crystal & symmetry & case & theory & remark & result \\
\hline
substitutional F on the O site in amorphous In-Ga-O (In:Ga = 3:1) & - & parent site O, CN = 4: Ga 1.93 Å, In 2.14 Å, In 2.16 Å, In 2.27 Å, Fermi level: CBM, references: ½F$_{2}$, ½O$_{2}$ & HSE06 hybrid DFT & a learned potential made the glass; not checked against measurements; one site in one model & formation energy (charge +1) -0.83 eV; formation energy (charge -1) 1.58 eV \\
rhodium silicide & P2$_{1}$3, cubic & unsupported nanowire of diameter 0.59 nm with its axis along [110], made, 14 atoms per unit cell, composition Rh$_{7}$Si$_{7}$, T = 300 K, transport along the wire axis & r2SCAN meta-GGA & not checked against measurements & ballistic conductance (Fermi level shifted by -0.2 eV) 0.741 G₀; ballistic conductance (Fermi level shifted by -0.1 eV) 1.02 G₀; ballistic conductance (Fermi level shifted by +0.1 eV) 1.14 G₀; ballistic conductance (Fermi level shifted by +0.2 eV) 1.26 G₀ \\
gaseous CH3CH2CHNH2 & - & - & ωB97M-V//ωB97X-D3(BJ) & not checked against measurements; the ion is at best metastable & adiabatic electron affinity -0.36 eV \\
amorphous InGaZnO4 (cooled at 270 K/ps) & - & In atom (neighbours O at 2.02, 2.12, 2.18, 2.27, 2.28 and 2.30 Å; nearest metal In at 3.00 Å), defect-free, quenched sample 3 & HSE06 ΔSCF on r2SCAN geometries & not checked against measurements; a learned potential made the glass & core-level In 3d binding-energy shift (relative to its element's mean in the defect-free film) -0.29 eV \\
gas-phase reaction Si(iBu)4 → SiH(iBu)3 + Me2C=CH2 & - & - & transition-state theory on ωB97M-V//PBE0-D3(BJ) & not checked against measurements & log10 of the high-pressure rate constant in s⁻¹ (200 °C) -23.2; log10 of the high-pressure rate constant in s⁻¹ (300 °C) -16.6; log10 of the high-pressure rate constant in s⁻¹ (400 °C) -12.0 \\
bare W(110) slab & - & reaction triazole → C2H3N3* (with its ring open; triazole = 1,2,4-triazole), surface cell area 1.13 nm² & optB88-vdW//r2SCAN+rVV10 & not checked against measurements & reaction energy (from the separated reactants to the adsorbed products, with the surface annealed) -4.44 eV \\
cadmium interstitial in amorphous SiO$_{2}$ & - & mean of per-cell minimum-energy sites & PBEsol on r2SCAN geometries & not checked against measurements; a learned potential made the glass & transition level above valence band (+2/+1) 1.61 eV; transition level above valence band (+1/0) 2.03 eV \\
otherwise hydrogen-covered (0001) face of 4H-SiC with bilayer steps & - & reaction SiH2Cl2(g) → SiHCl2* + H* (dissociative adsorption; SiHCl2 goes to the C atom and H to the Si atom) at an atom of a step's edge and the lower terrace's nearest (bare C and bare Si), 2.62 nm² supercell & HSE06-D3(BJ)//r2SCAN+rVV10 & r2SCAN+rVV10 missed its lab check on barriers; a barrierless path may exist; a lower path may exist & activation barrier (from the adsorbed state) 0.02 eV; transition-state energy (relative to the separated reactants) -0.67 eV; reverse barrier 3.06 eV; overall barrier (largest rise from any state to a later one) 0.02 eV \\
m-zirconium oxide & - & substitutional magnesium impurity at the zirconium site complexed with an interstitial hydrogen atom, charge -1, atom: O with 1 H at 0.99 Å, 2 Zr at 2.16 to 2.26 Å, 1 Mg at 2.24 Å and 1 O at 2.62 Å, 1.0 Å from the defect & r2SCAN meta-GGA & - & Bader charge of O (ground state) -1.39 e; change in the Bader charge of O (from the perfect crystal) -0.09 e \\
non-crystalline In–Ga–Zn oxide with [In]:[Ga]:[Zn] = 1:1:2 & - & O atom (bonded to 2 In and 1 Ga; 3.30 Å from the defect) at interstitial H (charge -1; as a hydroxyl; nearest metals Ga at 2.5 Å, Zn at 2.8 Å, In at 2.9 Å, Ga at 3.0 Å and Zn at 3.3 Å) & HSE06 on r2SCAN geometries & such values missed their lab check; a learned potential made the glass; metals trap two of the electrons, and in HSE06 such forms are almost never as stable as charge +1; includes a lasting rearrangement of the glass & quadrupole coupling C_Q of ¹⁷O 5.76 MHz \\
the reaction CH3C(CH2)C(CH2)(CH3)O* → CH3C(CH)C(CH2)(CH3)O* + H* on Ru(0001) & - & - & r2SCAN+rVV10//rev-vdW-DF2 & the same calculation in rev-vdW-DF2 missed its lab check & activation barrier from the adsorbed reactant 0.42 eV \\
SrTiO$_{3}$ with the perovskite structure & - & (111) film clamped to the lattice of SrVO3, space group P-1, pseudocubic axes a ≤ b ≤ c & DFT (PBEsol) & the same calculation in r2SCAN+rVV10 missed its lab check; r2SCAN+rVV10 missed a lab check of how strain shifts anatase's soft mode; omits the quantum motion that keeps real SrTiO3 non-polar & soft-mode frequency along a 56 cm-1; soft-mode frequency along b 56 cm-1; soft-mode frequency along c 56 cm-1; soft-mode share of the ionic permittivity along a 0.76; soft-mode share of the ionic permittivity along b 0.63; soft-mode share of the ionic permittivity along c 0.23 \\
Si at the Σ3(111)[1$\bar{1}$0] coherent twin boundary in fcc Cu & - & substituted for Cu, areal solute concentration 6.02 atoms/nm² & r2SCAN + Landauer transport & this method missed its lab check on pure metals' clean boundaries; the solute hardly binds there; the solute's site lies off the boundary plane; may not be converged & specific resistance added to the clean boundary's 0.189 fΩ m²; specific resistance 0.214 fΩ m²; mean electron reflection probability 19.2 %; Landauer conductance per area 0.9009 ×10¹⁵ S/m² \\
iridium monosilicide & Pnma, orthorhombic & unsupported nanowire of diameter 0.95 nm with its axis along [100], made, 28 atoms per unit cell, composition Ir$_{14}$Si$_{14}$, T = 300 K, transport along the wire axis & PBEsol on rescaled r2SCAN geometries & not checked against measurements & ballistic conductance 2.20 G₀; ballistic conductance per cross-sectional area 0.240 ×10¹⁵ S/m²; ratio to the bulk's ballistic conductance per area 1.20; ratio to the bulk's conductivity (at the same constant relaxation time) 0.901 \\
single Ir adatom at an A-type step on Ir(111) with Mg in every other edge site & - & - & transition-state theory on PBEsol with r2SCAN+rVV10's prefactor & the same calculation in r2SCAN+rVV10 missed its lab check on barriers; the adatom is metastable, as it's lower once it enters or rearranges the surface; the added element's arrangement is assumed & rate per path of hopping along the step's foot (25 °C) 8.9e-13 s⁻¹; rate per path of hopping along the step's foot (100 °C) 7.8e-08 s⁻¹; rate per path of hopping along the step's foot (250 °C) 0.034 s⁻¹; rate per path of hopping along the step's foot (400 °C) 45 s⁻¹ \\
initially clean bixbyite In$_{2}$O$_{3}$(111) after adsorption of 0.6 HCl/nm² & - & reaction HCl(g) → HCl(surface, split or whole), 1.78 nm² supercell & HSE06//r2SCAN+rVV10 & not checked against measurements & mean reaction energy (from zero up to this coverage) -2.45 eV \\
vanadium & Im$\bar{3}$m, cubic & CTB on (112), with lateral offset from the ideal structure, compressive in-plane strain of 2% along both axes & r2SCAN meta-GGA & not checked against measurements; a lower, probably false magnetic state was set aside & fault energy 242 mJ/m² \\
gaseous IrCp(CO)2 & - & name: dicarbonyl(cyclopentadienyl)iridium & binary-encounter-Bethe (BEB) theory on Hartree-Fock orbitals with an ωB97M-V threshold & not checked against measurements; Hartree-Fock's electronic state may differ from DFT's & electron-impact ionization rate coefficient (Maxwellian electrons, kT = 2 eV) 7.9e-16 m³/s; electron-impact ionization rate coefficient (Maxwellian electrons, kT = 3 eV) 4.9e-15 m³/s; electron-impact ionization rate coefficient (Maxwellian electrons, kT = 5 eV) 2.8e-14 m³/s; electron-impact ionization rate coefficient (Maxwellian electrons, kT = 10 eV) 1.4e-13 m³/s \\
zinc-blende ZnSe & F-43m & B on Zn's site, with the pure elements as reservoirs & rev-vdW-DF2 with HSE06 band edges & not checked against measurements & formation energy with Fermi level in mid gap 2.19 eV; most stable charge with Fermi level in mid gap 1 e \\
the gas-phase reaction Ti(OMe)4 → TiH(OMe)3 + HCHO & - & - & ωB97M-V//PBE0-D3(BJ) & not checked against measurements & reaction enthalpy at 298 K 225.1 kJ/mol; Gibbs energy of reaction at 298 K and 1 bar 180 kJ/mol; Gibbs energy of reaction at 500 K and 1 bar 147 kJ/mol; Gibbs energy of reaction at 700 K and 1 bar 113 kJ/mol \\
bare cubic TaN(100), distorted & - & surface N atom (bonded to 3 Ta, and to Si of the adsorbate; 0.8 Å above the adsorbate-free surface's top heavy atom) beside reacted SiH3(NiPr2) (split into C6H16NSi (on N and Ta) and H (on Ta)), coverage 0.65 per nm² & r2SCAN ΔSCF on r2SCAN+rVV10 geometries & its lab check passed, but had no case like this; the thin slab distorts; the surface is metastable, as it has a lower form; the slab is probably too thin, so it may be 0.4 eV off; other products may be lower & core-level N 1s binding energy (from the Fermi level, calibrated to one measured line) 396.70 eV; core-level N 1s binding-energy shift (relative to the substrate's own line) -1.73 eV; initial-state part of the N 1s shift (relative to the substrate's own line) -1.87 eV; final-state (screening) part of the N 1s shift (relative to the substrate's own line) 0.14 eV \\
clean C54-TiSi$_{2}$(001) & - & MoO2Cl2 adsorbed on a full inhibitor layer of 3-hexyne (bound by hexyne → C6H9* + H*; 2.6 per nm²), surface cell area 1.57 nm² & r2SCAN+rVV10 & not checked against measurements; the slab has a lower form & molecular adsorption energy (negative if bound) -3.19 eV \\
dissociative ionization of gaseous Mn(CO)$_{2}$ by electron impact to give Mn(CO) + CO⁺ + 2 e⁻ & - & - & B2GP-PLYP-D3(BJ)//ωB97X-D3(BJ) & not checked against measurements; spin-contaminated; a ligand is only loosely held, with no true bond & thermochemical threshold energy at 0 K 14.54 eV \\
Rh & Fm-3m & interstitial B at the 1/2⟨110⟩ edge dislocation, Burgers vector 1/2⟨110⟩, line along ⟨112⟩, glide plane (111), one defect per 9.3 Å of line & DFT (PBEsol) & - & distance from B to its nearest atom (at the core) 2.02 Å; Löwdin charge of B (at the core) -0.69 e; distance of its best site from the core's centre 5.0 Å; excess Voronoi volume of its best site in the clean core 5.6 % \\
an isolated pair of neutral B and Tl atoms & - & lowest electronic state found, positive if the Tl end is positive & scalar-relativistic r2SCAN & - & dipole moment (0.5 Å apart) 0.00 D; dipole moment (0.6 Å apart) -2.73 D; dipole moment (0.7 Å apart) -1.30 D; dipole moment (0.8 Å apart) -0.62 D; dipole moment (0.9 Å apart) -0.06 D; dipole moment (1 Å apart) 0.45 D \\
H$_{3}$O⁺-assisted cleavage of the Si–N bond of SiF$_{3}$-NHSiH$_{3}$ (a Si3N4 model cluster) by HF in water & - & 3 more waters included explicitly, 1 mol dm⁻³ etchant with its components already associated, proceeds associatively & PBE0-D3(BJ)/SMD//B3LYP-D4 & this method missed its lab check; the change with temperature is unreliable; rough, as its top isn't a saddle; ωB97M-V's Si-N barriers are far below those from measured etch rates & log10 of the Eyring rate per bond in s⁻¹ (80 °C, 1 mol/L of preassociated etchant) 5.2 \\
antiferrodistortive strontium titanium oxide & - & substitutional copper impurity at the titanium site, charge -2, spin 1/2, about C1 symmetry, nucleus: Cu with 6 O at 1.98 to 2.11 Å, part of the defect and with the most spin & HSE06 hybrid DFT & some of the distortion may be the host's own & net spin on the atom (in its Voronoi cell) 0.791 electrons; net s spin on the atom (in its PAW sphere) 0.008 electrons; net p spin on the atom (in its PAW sphere) -0.001 electrons; net d spin on the atom (in its PAW sphere) 0.792 electrons \\
gas-phase dissociation Al(iBu)⁺ → Al + iBu⁺ (rearranged) & - & - & ωB97M-V//ωB97X-D3(BJ) & not checked against measurements & dissociation energy at 0 K 2.07 eV \\
TiN(111)/o-Hf$_{0.5}$Zr$_{0.5}$O$_{2}$/TiN(111) capacitor with 5.6 excess O atoms/nm² & - & Hf atom (bonded to 5 O at 2.05 to 2.15 Å and 1 F at 2.17 Å; bonded to the added F; 3.0 Å into the orthorhombic Hf0.5Zr0.5O2 from the electrode's outer plane that the polarization points towards) at F on O's site (2.0 Å into the orthorhombic Hf0.5Zr0.5O2 from the electrode's outer plane that the polarization points towards) in a stack & PBEsol ΔSCF on r2SCAN geometries & atoms' shifts narrowly missed their lab check; one small model of the interface; the oxide has a head-to-head domain wall; without the defect, a final state screened by an electron from the metal, up to 1 eV under the poorly screened one; a final state screened by an electron from the metal, up to 1 eV under the poorly screened one; the frozen core made Hf's shifts 21% too large in test molecules & core-level Hf 4f binding-energy shift (relative to the same atom without the defect) -0.34 eV; initial-state part of the Hf 4f shift (relative to the same atom without the defect) -0.36 eV; final-state (screening) part of the Hf 4f shift (relative to the same atom without the defect) 0.02 eV \\
amorphous In-Ga-Zn oxide (In:Ga:Zn = 1:3:6) & - & O atom (bonded to 1 In and 2 Ga; to 1 In, 2 Ga and 1 Zn without the defect; 2.93 Å from the defect) at an O vacancy holding one H (charge -1; as H on metal; the missing O was bonded to 1 Ga and 3 Zn; nearest metals Zn at 1.4 Å, Zn at 1.4 Å, Zn at 1.6 Å, Zn at 3.4 Å and Zn at 3.4 Å) & LAK on r2SCAN geometries & such values missed their lab check; a learned potential made the glass; metals trap two of the electrons, and in HSE06 such forms are almost never as stable as charge +1 & quadrupole coupling C_Q of ¹⁷O 3.55 MHz \\
titanium aluminide & P4/mmm, tetragonal & randomly distributed Ti vacancies, 6% of Ti sites, equivalent to 2.9 per 100 total lattice sites & DFT (PBEsol) & - & density 3.82 g/cm³; volume change from the perfect crystal with as many sites (uncertain by 0.5 points or more) -0.8 % \\
Zn solute atom at the [1$\bar{1}$0]-axis Σ3 symmetric tilt CSL boundary on the (111) plane of bcc Mo & - & most open Mo substitutional site, solute coverage 1/0.69 nm⁻² & r2SCAN meta-GGA & this method missed its lab check & segregation energy from a substitutional site in bulk Mo (negative if bound) -0.50 eV \\